Calculated properties

Q: What does HSE06 ΔSCF on r2SCAN+rVV10 geometries give for a C atom (in C4H11NSi; bonded to 2 H, N and C; one of 2 alike) of the adsorbed product of the step O-SiH2(NEt2)* + H → O-SiH(NEt2)* + H2 (earlier: SiH2(NEt2)2 binds at O-H and loses NEt2 as HNEt2) on silanol-terminated SiO$_2$ (α-cristobalite, (101) face) with 4.9 single ≡Si–OH sites per nm² (adsorbate coverage of 0.61 per nm²) (remark: not checked against measurements; the product may have lower forms)?
A: The core-level C 1s binding-energy shift (relative to C bonded to 2 H, N and C in gaseous SiH2(NEt2)2) is 0.00 eV.

Task: estimate the PBEsol ΔSCF on r2SCAN+rVV10 geometries result for a C atom (bonded to H, 2 C and Co; one of 5 alike) of intact adsorbed CoCp(CO)2 on bare Mo(110) (coverage 0.89 per nm²) (remark: not checked against measurements).
Answer: core-level C 1s binding-energy shift (relative to C bonded to H, 2 C and Co in gaseous CoCp(CO)2, after adding the adsorbate-free surface's work function) -1.60 eV

Task: estimate the r2SCAN ΔSCF on r2SCAN+rVV10 geometries result for a C atom (bonded to 3 H and In; one of 3 alike) of intact adsorbed InMe3 on Ru(0001)-(2×2) with 0.25 ML of O in hcp sites (adsorbate coverage of 0.99 per nm²) (remark: not checked against measurements; at best metastable, as a reacted form is lower).
Answer: C 1s core-level shift (CLS) referenced to C with 3 H and one In as bonded neighbors in the free TMIn molecule, corrected by adding the work function of the adsorbate-free surface -1.60 eV, initial-state part of the C 1s shift (relative to C bonded to 3 H and In in gaseous InMe3, after adding the adsorbate-free surface's work function) 0.88 eV and final-state (screening) part of the C 1s shift (relative to C bonded to 3 H and In in gaseous InMe3, after adding the adsorbate-free surface's work function) -2.48 eV